Computed values

alpha-GaN, B_{Ga}-In_{Ga} pair, charge +1, C1 symmetry, local vibrational mode: the highest of 9 | DFT (r2SCAN) | kinetic energy distribution (KED) fraction for the B atom in the defect 0.66 | normalized kinetic energy distribution (KED) weight in the mode for a neighboring N atom 1.51 Å away from the defect's B 0.20 | normalized kinetic energy distribution (KED) weight in the mode for a neighboring N atom 1.52 Å away from the defect's B 0.09 | angle of the mode eigenvector to the crystallographic c axis at the defect's boron atom 88 deg